First-principles data

crystal  case  method  remark  coating-induced work function change [eV]
clean Ta(110)  ordered monolayer of the sulfonic acid C12H26O3S (R-SO3H → RSO3* + ½ H2, R = dodecyl), 3.72 molecules/nm², 2 per cell  rev-vdW-DF2  this kind of calculation missed its lab check; such changes were mostly too negative  -2.74